hexagonal iron tantalum sulfide FeTa3S6 (space group P6_322); r²SCAN; density 7.39 g/cm³; energy above competing phases -12 meV/atom; cohesive energy 5.79 eV/atom; states at Fermi level 0.32 per eV per atom
tetragonal tantalum copper silicide Ta5Cu4Si4 (space group I4/m); GGA-PBE; density 11.25 g/cm³; cohesive energy 6.06 eV/atom; states at Fermi level 0.28 per eV per atom